r2SCAN+rVV10 gives one N2 molecule in amorphous CaMgSi2O6 (remark: not checked against measurements; a learned potential made the glass; in some cells a lower path may be missing) a gas permeation barrier, taken as the maximum insertion energy along the easiest path through the glass with respect to the free gas (median of 5 supercells) of 1.92 eV, an E$_{perm}$ incl. ZPE (top of easiest path through the glass vs. free gas, median of 5 cells) of 1.99 eV, a migration barrier from the lowest-energy site to the highest saddle point on the most favorable path through the glass, median across 5 simulation cells of 2.03 eV and a diffusion activation barrier E$_D$ with zero-point vibrational energy (deepest well to the highest point on the easiest path through the amorphous matrix, median for 5 cells) of 2.04 eV.
one-shot HSE06 on r2SCAN+rVV10 orbitals and geometries gives a vacuum-separated HfO$_2$ (101) slab containing 8 cation planes and constructed from the non-centrosymmetric orthorhombic structure (space group Pca2_1) (polar axis [001], adsorbed species: OH⁻ (positive face) and H⁺ (negative face), 1 each per 36 Å²) (remark: not checked against measurements; the bare film is only metastable) an energy of reaction of the pristine film with H$_2$O, per charge pair formed on its faces (negative if exothermic) of -3.087 eV.
RPBE on r2SCAN geometries predicts that vacancy-assisted manganese migration in hexagonal osmium (space group P6$_3$/mmc) (substitutional on the Os site, paired with V_Os) has a Mn magnetic moment in the lowest-energy configuration of 2.20 μ_B.
LAK on r2SCAN geometries predicts that an In atom (bonded to 5 O at 2.08 to 2.19 Å) in amorphous In-Zn oxide (In:Zn = 1:1) (defect-free, quenched sample 5) (remark: such values missed their lab check, which had only other elements; a learned potential made the glass) has a ¹¹⁵In C_Q of 175 MHz.
hybrid DFT (HSE06) predicts that an adatom of Si on free-standing monolayer InSe (remark: the same atoms are lower as another defect; such sites, shapes and spins missed their lab check) has a shortest Si–Se bond length, charge state -1 of 2.27 Å and a Bader partial charge on the Si atom, cell charge -1 of 0.42 e.
RPBE//rev-vdW-DF2 gives the reaction MoH2(cyclo[CCHCHCHCH])(Cp)* → MoH2(Cp)* + cyclo[CCHCHCHCH]* on Mo/Si-terminated tetragonal MoSi2(110) (remark: this method puts whole depositions too far uphill; an adsorbate's ring lies on the surface, and has nearly left its metal) a ΔE$_r$ (each adsorbed species calculated separately) of 0.51 eV.
r2SCAN+rVV10 gives a free-standing (0001) film of 6 cation layers cut from wurtzite (P63mc) ZnO (2×2 cell, with 3 × (OH⁻ added on the positive face and H⁺ added on the negative face) per 36 Å² cell) (remark: not checked against measurements; unsure, as the film's gap is nearly or fully closed in r2SCAN+rVV10; includes the effect of the field from its faces' net charge; the bare film is only metastable) an energy of reaction of the pristine film with H$_2$O, per charge pair formed on its faces (negative if exothermic) of -1.637 eV.
DFT (r2SCAN) gives an O atom (bonded to 2 In, 1 Ga and 1 Zn; 3.60 Å from the defect) at an O vacancy holding one H (charge -1; as H on metal; the missing O was bonded to 2 In and 2 Ga; nearest metals Ga at 1.6 Å, Ga at 1.7 Å, In at 2.5 Å, In at 2.9 Å and In at 3.5 Å) in amorphous In-Ga-Zn-O (In:Ga:Zn = 3:2:1) (remark: such values missed their lab check; a learned potential made the glass; metals trap two of the electrons, and in HSE06 such forms are almost never as stable as charge +1; includes a lasting rearrangement of the glass) a ¹⁷O quadrupole coupling constant (C_Q) of 2.25 MHz and an asymmetry parameter of the nuclear quadrupole interaction of 0.77.
DFT (r2SCAN) predicts that vacancy-assisted calcium migration in cubic ruthenium aluminide (space group Pm-3m) (substitutional on the Ru site, paired with V_Ru) has a net Bader charge of the Ca atom in the transition state of 1.14 e, a transition-state calcium magnetic moment of 0 μ_B, a transition-state relaxation volume of 15.5 Å3, a shortest Ca–Al separation in the transition-state geometry of 2.75 Å and a shortest Ca–Ru separation in the transition-state geometry of 2.89 Å.
RPBE on rescaled r2SCAN geometries predicts that a free-standing 0.87 nm thick (111) film of TiSi2 (space group Fddd) (with a the shortest axis and c the longest, 14 atomic layers, both faces Si-terminated and cut 0.28 Å above the next Si layer, with 4.4 O atoms/nm² adsorbed in an ordered layer on the top face, 300 K, current along [1-10]) (remark: not checked against measurements; partly reconstructed from the ideal cut; for the clean film: partly reconstructed from the ideal cut) has a ballistic conductance normalised by that of the bare film for the same transport direction of 0.853.
ωB97M-V/C-PCM//B3LYP-D4 predicts that the cleavage of the Ge–Si bond by aqueous OH⁻ in the Ge(SiH$_3$)$_2$F-SiH$_3$ cluster model of SiGe (with 3 extra explicit water molecules and 1 M etchant, via an associative route) (remark: this method missed its lab check; the change with temperature is unreliable; ωB97M-V's barriers for Ge and SiGe are far above those from measured etch rates) has a log10(k$_{Eyring}$/s⁻¹) per bond at 80 °C with 1 mol/L etchant of -2.0.
rev-vdW-DF2 on r2SCAN+rVV10 geometries predicts that one B atom on free-standing monolayer h-BN with a 21.8° tilt boundary of pentagons and heptagons, with B-B bonds (faces of the relaxed defect differ, and one is labelled the upper face) (remark: r2SCAN+rVV10 missed the one such barrier measured; bonds of the sheet break open; the top is no saddle, but the path's highest minimum; only between two bound sites, not for getting free; leaving the opening costs more; changing places with one of the sheet's atoms may be far easier; partly strain, at r2SCAN+rVV10's lattice constant) has a ΔE‡ for passage from above, landing-site reference of 0.75 eV and a barrier to pass through the sheet from where it lands, from below of 0.00 eV.
r2SCAN+rVV10 on rev-vdW-DF2 geometries predicts that an ordered monolayer of the phosphonic acid C11H26NO3P (R-PO(OH)2 → RPO3H* + ½ H2, R = 11-aminoundecyl) on bare Pt(111) surface (remark: this kind of calculation missed its lab check; at one density or more, includes a rearrangement of the surface) has a packing density with the lowest energy per molecule among 3.75, 4.28 and 5 of 5.00 molecules/nm².
r2SCAN+rVV10 gives (001)-oriented polar orthorhombic Hf$_{0.5}$Zr$_{0.5}$O$_2$ (space group Pca2_1) between short-circuited (110)-oriented tungsten electrodes (8 cation planes thick, ordered alloy, bcc W strained to fit the film, abrupt single-domain model, polarization counted from cubic fluorite, with Ti in place of the metal of the electrode's first plane at its top interface, polarized away from the top interface, at the interface that the polarization points toward) (remark: not checked against measurements) a density of atomic contacts across the interface between film-side O and electrode-side W of 8.8 per nm², a shortest O(film)–W(electrode) distance of 2.03 Å, an average length of interfacial contacts between O atoms of the film and W atoms of the electrode of 2.10 Å, a density of atomic contacts across the interface between film-side Zr and electrode-side W of 15.1 per nm², a shortest Zr(film)–W(electrode) distance of 2.80 Å and an average length of interfacial contacts between Zr atoms of the film and W atoms of the electrode of 3.25 Å.
hybrid DFT (HSE06) predicts that the point defect $\mathrm{Cu_{Mg}}$ in magnesia (neutral charge state with 1 unpaired electron) (remark: its small supercell probably lowers the symmetry; from a small supercell, whose images affect the defect strongly) has an on-site spring constant k$_{min}$ of copper in the most compliant direction of 10.4 eV/Å², an on-site force constant of Cu along the intermediate principal axis of 10.4 eV/Å² and an on-site force constant of Cu along the stiffest direction of 13.9 eV/Å².
PBEsol ΔSCF on r2SCAN+rVV10 geometries gives a Sn atom (bonded to 4 N) of intact adsorbed Sn(NMe2)4 on clean TiN(100) slab (surface coverage 0.86 nm⁻²) (remark: its lab check passed, but had no case like this; its calibration, in a metal, may not carry over; at best metastable, as a reacted form is lower) a Sn 3d5/2 binding energy (referenced to the Fermi level, calibrated to one measured line) of 486.68 eV.